Simulation summary

Fe2 O1 Se3 Zn2 in C222 | PBEsol | V/N 18 A^3/atom
CuHf2Sb3 in P-4m2 | PBEsol | ΔEf -0.4 eV per atom
Au1 Co4 Sc1 in F-43m | r²SCAN | net spin moment 1.1 μB/atom
Mo3 Rh1 in Pm-3n, constrained to the Nb₃Rh lattice | HSE03+SOC | electronic density of states near the Fermi level (within about 0.2 eV) 1.286 states/eV per atom